crystal & symmetry & system & theory & result & lab value \\
\hline
ScHf4N5 & I4/m & - & PBE & length of lattice vector a 7.164 Å; c lattice constant 4.521 Å; crystal density 11.87 g/cc; ⟨d$_{NN}$⟩ 2.258 Å; minimum first-shell distance around Hf 2.258 Å; maximum first-shell bond length around hafnium 2.275 Å & - \\
HFeO2 & Pmn21 & - & PBEsol & length of lattice vector a 2.778 Å; b-axis length 4.203 Å; c lattice constant 4.694 Å; crystal density 5.385 g/cc; ⟨d$_{NN}$⟩ 1.353 Å & HFeO2 (goethite (α), Pnma): density = 4.3 g/cm³ (natural mineral) \\
LiCdVO$_4$ (lithium cadmium vanadate) & P4$_3$22 & - & PBE+U & length of lattice vector a 6.221 Å; c lattice constant 8.656 Å & - \\
NbNiSi & F$\bar{4}$3m & - & LDA & length of lattice vector a 5.568 Å; crystal density 6.914 g/cc; ⟨d$_{NN}$⟩ 2.411 Å; minimum first-shell distance around Nb 2.411 Å; maximum first-shell bond length around niobium 2.411 Å & - \\
CuZnInSb$_2$ & Pmmm & - & PBE & length of lattice vector a 3.138 Å; b-axis length 3.947 Å; c lattice constant 9.551 Å; crystal density 6.840 g/cc; ⟨d$_{NN}$⟩ 2.765 Å; minimum first-shell distance around In 3.122 Å & - \\
Sn$_4$C$_3$Ge & P3m1 & -1.2% (11$\bar{2}$0) biaxial strain & rev-vdW-DF2 & length of lattice vector a 3.684 Å; c lattice constant 12.62 Å; crystal density 6.462 g/cc; ⟨d$_{NN}$⟩ 2.245 Å; minimum first-shell distance around C 2.190 Å; maximum first-shell bond length around carbon 2.249 Å & - \\
B20 manganese monosilicide & - & -0.8% [111] uniaxial strain & LDA & length of lattice vector a 4.428 Å; crystal density 6.353 g/cc; ⟨d$_{NN}$⟩ 2.241 Å; minimum first-shell distance around Mn 2.231 Å; maximum first-shell bond length around manganese 2.729 Å; average Poisson strain 0.168 % & unstrained MnSi (P213): density = 5.9 g/cm³ (288 K); unstrained MnSi (cubic, P213): a = 4.557 Å \\
YNbO4 & P2/c & started as P2/c & PBEsol & length of lattice vector a 5.090 Å; b-axis length 5.395 Å; c lattice constant 5.281 Å; crystal density 5.662 g/cc; ⟨d$_{NN}$⟩ 1.967 Å; conventional unit-cell parameter β 96.11 ° & YNbO4 (β-fergusonite, C2/c): density = 5.57 g/cm³ (calculated from cell) \\